Simulation summary

[r2SCAN] CaNi4P3 [P4/mmm]: density = 5.80 g/cm³, cohesive energy = 4.61 eV/atom, states at Fermi level = 0.587 per eV per atom
[r2SCAN] NbV₂ [Fd-3m]: density = 7.15 g/cm³, energy above competing phases = 14 meV/atom, cohesive energy = 5.31 eV/atom, states at Fermi level = 1.80 per eV per atom
[r2SCAN] AgSbTe2 [Fd-3m]: density = 7.10 g/cm³, energy above competing phases = 15 meV/atom, cohesive energy = 2.59 eV/atom, states at Fermi level = 0.18 per eV per atom; vs lab value: AgSbTe2 (Fm-3m): density 7.12 g/cm³ (composition may be Ag19Sb29Te52)
[r2SCAN] Mn₂Sc₂O₇ [Fd-3m]: density = 4.72 g/cm³, energy above competing phases = -26 meV/atom, cohesive energy = 6.00 eV/atom
[r2SCAN] Eu₄Se₃F₄ [Amm2]: density = 6.71 g/cm³, cohesive energy = 4.89 eV/atom, states at Fermi level = 0.74 per eV per atom
[r2SCAN] Zr2RhH4 [I4/mcm]: density = 7.38 g/cm³, cohesive energy = 4.21 eV/atom, states at Fermi level = 0.356 per eV per atom
[r2SCAN] Gd₄BiO₄Br [P4₂/mmc]: density = 8.17 g/cm³, energy above competing phases = -2 meV/atom, cohesive energy = 6.14 eV/atom
[r2SCAN+rVV10] Zr₃N₃SF [R-3m]: density = 5.47 g/cm³, energy above competing phases = 51 meV/atom, cohesive energy = 6.84 eV/atom
[r2SCAN+rVV10] CsAs₄O₆F [C2/m]: density = 4.34 g/cm³, energy above competing phases = 5 meV/atom, cohesive energy = 4.15 eV/atom
[r2SCAN+rVV10] Cs₂TeI₄Br₂ [I4/mmm]: density = 4.71 g/cm³, energy above competing phases = 8 meV/atom, cohesive energy = 2.47 eV/atom
[PBE] LuWB4 [Cmmm]: density = 10.76 g/cm³, energy above competing phases = 8 meV/atom, cohesive energy = 6.84 eV/atom, states at Fermi level = 0.06 per eV per atom
[r2SCAN] ThRhIn [Pnma]: density = 10.99 g/cm³, energy above competing phases = 11 meV/atom, cohesive energy = 5.44 eV/atom, states at Fermi level = 0.53 per eV per atom
[r2SCAN] Y₂Ir₃Al [R-3m]: density = 12.15 g/cm³, cohesive energy = 6.51 eV/atom, states at Fermi level = 0.476 per eV per atom
[r2SCAN] Fe₂GaIrO₆ [R3]: density = 7.66 g/cm³, energy above competing phases = 100 meV/atom, cohesive energy = 5.11 eV/atom
[r2SCAN+U+rVV10] InMoI2Br4 [Pmma]: density = 4.81 g/cm³
[PBE] KMnSe₂ [C2/c]: density = 3.54 g/cm³, cohesive energy = 3.29 eV/atom
[r2SCAN+rVV10] CoPtTe₄ [C2/m]: density = 8.90 g/cm³, energy above competing phases = 9 meV/atom, cohesive energy = 3.83 eV/atom, states at Fermi level = 0.28 per eV per atom
[r2SCAN] Sc₂GaAs [Cmcm]: density = 4.78 g/cm³, energy above competing phases = 8 meV/atom, cohesive energy = 4.57 eV/atom, states at Fermi level = 0.43 per eV per atom
[PBE] ZnCN₂ [I-42d]: density = 3.20 g/cm³, energy above competing phases = -52 meV/atom, cohesive energy = 4.94 eV/atom
[PBE] KLi2AlF6 [C2/m]: density = 2.30 g/cm³, energy above competing phases = 9 meV/atom, cohesive energy = 4.65 eV/atom
[r2SCAN] LiSc₂AuSn₂ [I-42d]: density = 6.73 g/cm³, cohesive energy = 3.87 eV/atom, states at Fermi level = 0.177 per eV per atom
[r2SCAN] Au3In8Pb [Pm-3m]: density = 9.24 g/cm³, cohesive energy = 2.88 eV/atom, states at Fermi level = 0.30 per eV per atom
[r2SCAN] HgCr2Se4 [Imma]: density = 6.49 g/cm³, energy above competing phases = 65 meV/atom, cohesive energy = 3.14 eV/atom, states at Fermi level = 0.17 per eV per atom
[r2SCAN] HfTeS [P3m1]: density = 6.68 g/cm³, energy above competing phases = 20 meV/atom, cohesive energy = 5.24 eV/atom